Within ωB97M-V/SMD//B3LYP-D4, the aqueous oxidation of the Si-Si bond of SiH(OH)-Si on an edge of a ten-atom cage cut from silicon and capped with H, as on a (100) face (a cluster model of silicon) by peracetic acid (multistep oxidation in 1 M etchant with 3 extra explicit solvent waters) (remark: this method missed its lab check; a lower path may exist) is found to have a gas-phase electronic energy component of the Gibbs free energy of activation at 25 °C of 22.0 kJ mol⁻¹, a continuum solvation contribution to ΔG‡ at 25 °C of -2.4 kJ mol⁻¹, a zero-point vibrational energy (ZPVE) contribution to the Gibbs energy of activation at 25 °C of 3.4 kJ mol⁻¹, a thermal enthalpy contribution to the Gibbs free energy of activation at 25 °C of 2.3 kJ mol⁻¹ and a −TΔS contribution to ΔG‡ at 25 °C of 53.2 kJ mol⁻¹. Within ωB97M-V/SMD//B3LYP-D4, the aqueous cleavage of the Si-H bond of SiH(SiH3)2-H (a cluster model of silicon) by acid hydrolysis with H3O⁺ (microsolvated by 3 additional H2O, c(etchant) = 1 mol/L, direct path without an adduct) (remark: this method missed its lab check; probably too high, as the hydronium must stay beside the bond) is found to have a gas-phase electronic energy component of the Gibbs free energy of activation at 25 °C of 66.9 kJ mol⁻¹, a continuum solvation contribution to ΔG‡ at 25 °C of 13.6 kJ mol⁻¹, a zero-point vibrational energy (ZPVE) contribution to the Gibbs energy of activation at 25 °C of 3.6 kJ mol⁻¹, a thermal enthalpy contribution to the Gibbs free energy of activation at 25 °C of -3.0 kJ mol⁻¹ and a −TΔS contribution to ΔG‡ at 25 °C of 57.8 kJ mol⁻¹. the aqueous cleavage of the Si-Si bond of Si(AsH2)(SiH3)(OH)-SiH3 (a cluster model of silicon with arsenic) by OH⁻ (3 further explicit waters, etchant at 1 mol/L, associative path) was studied in ωB97M-V/SMD//B3LYP-D4 (remark: this method missed its lab check), where its gas-phase electronic energy component of the Gibbs free energy of activation at 25 °C equals 20.1 kJ mol⁻¹, its continuum solvation contribution to ΔG‡ at 25 °C equals 23.4 kJ mol⁻¹, its zero-point vibrational energy (ZPVE) contribution to the Gibbs energy of activation at 25 °C equals 0.4 kJ mol⁻¹, its thermal enthalpy contribution to the Gibbs free energy of activation at 25 °C equals -6.4 kJ mol⁻¹ and its −TΔS contribution to ΔG‡ at 25 °C equals 17.1 kJ mol⁻¹. the aqueous GeH3-SiH3 + OH⁻ reaction (Ge–Si cleavage, SiGe cluster model) (microsolvated by 3 additional H2O, c(etchant) = 1 mol/L, direct path without an adduct) was studied in ωB97M-V/SMD//B3LYP-D4 (remark: this method missed its lab check; ωB97M-V's barriers for Ge and SiGe are far above those from measured etch rates), where its gas-phase electronic energy component of the Gibbs free energy of activation at 25 °C equals 11.4 kJ mol⁻¹, its continuum solvation contribution to ΔG‡ at 25 °C equals 46.2 kJ mol⁻¹, its zero-point vibrational energy (ZPVE) contribution to the Gibbs energy of activation at 25 °C equals 8.6 kJ mol⁻¹, its thermal enthalpy contribution to the Gibbs free energy of activation at 25 °C equals 0.7 kJ mol⁻¹ and its −TΔS contribution to ΔG‡ at 25 °C equals 46.0 kJ mol⁻¹. Within ωB97M-V/SMD//B3LYP-D4, aqueous-phase scission of the germanium–silicon bond in GeHF2-SiH3 (a molecular model for SiGe) by HF (microsolvated by 3 additional H2O, c(etchant) = 1 mol/L, direct path without an adduct) (remark: this method missed its lab check; ωB97M-V's barriers for Ge and SiGe are far above those from measured etch rates) is found to have a gas-phase electronic energy component of the Gibbs free energy of activation at 25 °C of 156.1 kJ mol⁻¹, a continuum solvation contribution to ΔG‡ at 25 °C of -13.8 kJ mol⁻¹, a zero-point vibrational energy (ZPVE) contribution to the Gibbs energy of activation at 25 °C of -3.8 kJ mol⁻¹, a thermal enthalpy contribution to the Gibbs free energy of activation at 25 °C of 2.7 kJ mol⁻¹ and a −TΔS contribution to ΔG‡ at 25 °C of 44.8 kJ mol⁻¹. the aqueous oxidation of the Si-Si bond of Si(SiH3)F2-SiH3 (a cluster model of silicon) by H2O2 with H3O⁺ (+3 explicit H2O, [preassociated etchant] = 1 M, stepwise oxidation) was studied in ωB97M-V/SMD//B3LYP-D4 (remark: this method missed its lab check), where its gas-phase electronic energy component of the Gibbs free energy of activation at 25 °C equals 94.7 kJ mol⁻¹, its continuum solvation contribution to ΔG‡ at 25 °C equals -65.8 kJ mol⁻¹, its zero-point vibrational energy (ZPVE) contribution to the Gibbs energy of activation at 25 °C equals 1.1 kJ mol⁻¹, its thermal enthalpy contribution to the Gibbs free energy of activation at 25 °C equals -0.8 kJ mol⁻¹ and its −TΔS contribution to ΔG‡ at 25 °C equals 54.2 kJ mol⁻¹. Within ωB97M-V/SMD//B3LYP-D4, the aqueous cleavage of the Ge-O bond of GeCl(OH)2-OGeH3 (a cluster model of GeO2) by HF2⁻ (3 further explicit waters, etchant at 1 mol/L, associative path) (remark: this method missed its lab check) is found to have a gas-phase electronic energy component of the Gibbs free energy of activation at 25 °C of 71.1 kJ mol⁻¹, a continuum solvation contribution to ΔG‡ at 25 °C of -31.5 kJ mol⁻¹, a zero-point vibrational energy (ZPVE) contribution to the Gibbs energy of activation at 25 °C of -4.6 kJ mol⁻¹, a thermal enthalpy contribution to the Gibbs free energy of activation at 25 °C of 2.8 kJ mol⁻¹ and a −TΔS contribution to ΔG‡ at 25 °C of -7.6 kJ mol⁻¹. the aqueous cleavage of the Si-N bond of Si(NH2)2F-NHSiH3 (a cluster model of silicon nitride) by water (helped by acetic acid) (3 further explicit waters, etchant at 1 mol/L, associative path) was studied in ωB97M-V/SMD//B3LYP-D4 (remark: this method missed its lab check; probably overstates the barrier, as another protonated group would leave first; ωB97M-V's Si-N barriers are far below those from measured etch rates), where its gas-phase electronic energy component of the Gibbs free energy of activation at 25 °C equals 70.7 kJ mol⁻¹, its continuum solvation contribution to ΔG‡ at 25 °C equals -20.5 kJ mol⁻¹, its zero-point vibrational energy (ZPVE) contribution to the Gibbs energy of activation at 25 °C equals -16.7 kJ mol⁻¹, its thermal enthalpy contribution to the Gibbs free energy of activation at 25 °C equals 1.1 kJ mol⁻¹ and its −TΔS contribution to ΔG‡ at 25 °C equals -0.5 kJ mol⁻¹.